Formula	System	Functional	Remark	Soft phonon frequency for polarization along a [cm-1]	ω_soft (E ∥ b) [cm-1]	Soft-mode frequency along the c axis [cm-1]	a-axis soft-mode contribution normalized to the a-axis ionic dielectric constant	b-axis soft-mode contribution normalized to the b-axis ionic dielectric constant	Soft-mode dielectric strength normalised to the sum over all polar phonons (E ∥ c)
perovskite SrHfO3 with 1 In for Hf and 1 Nb for Hf in 8 formula units	lowest arrangement found, stress-free, space group P-1, pseudocubic axes a ≤ b ≤ c	r2SCAN+rVV10	this method missed its lab check	134	139	139	0.16	0.09	0.11